First-principles data

| crystal | symmetry | case | method | remark | highest zone-center phonon [cm⁻¹] | experiment |
|---|---|---|---|---|---|---|
| tau-MnAl | P4/mmm | +1% uniaxial strain along [100], other dimensions held | BEEF-vdW | without LO-TO splitting | 324 | - |
| NaRb2N | C2 | - | MACE-MPA-0 (machine-learned potential) | doubtful; without LO-TO splitting | 426 | - |
| KCdP | P4/nmm | - | DFT-r2SCAN | without LO-TO splitting | 254 | - |
| rutile SnO2 | P42/mnm | +1.2% biaxial strain in the (110) plane | DFT-PBEsol | without LO-TO splitting | 714 | unstrained SnO2 (rutile, P42/mnm): highest zone-centre phonon = 782 cm⁻¹ (single crystal, B2g) |
| AgCuAl4 | R-3m | - | DFT-PBEsol | without LO-TO splitting | 287 | - |
| AlGaSnI6 | R3 | - | DFT (LDA) | without LO-TO splitting | 384 | - |
| CdSe (cadmium selenide) | P3121 | - | DFT-HSE06 | doubtful; without LO-TO splitting | 195 | - |
| TaSe2 (tantalum diselenide) | R-3m | (0001) biaxial strain, ε = +1% | HSE06+D3(BJ) | without LO-TO splitting | 284 | - |